chlorine incorporated in place of oxygen in an amorphous oxide of In, Ga and Zn in the atomic ratio 1:1:2 (at an O site originally bonded to Zn at 1.97 Å, Zn at 2.07 Å, In at 2.13 Å, In at 2.29 Å) was studied in DD-PBE0 (remark: a learned potential made the glass; not checked against measurements; one site in one model), where its Fermi level, counted upwards from the conduction band minimum, at which the ion takes two electrons and parts into a neutral O vacancy and a distant ion (charge +1) equals 0.13 eV. F on O's site in amorphous Ga-Zn oxide (Ga:Zn = 1:2) (at an O site originally bonded to Ga at 1.86 Å, Ga at 1.87 Å, Zn at 2.00 Å) was studied in HSE06 (remark: a learned potential made the glass; not checked against measurements; one site in one model), where its Fermi level, counted upwards from the conduction band minimum, at which the ion takes two electrons and parts into a neutral O vacancy and a distant ion (charge +1) equals 0.17 eV.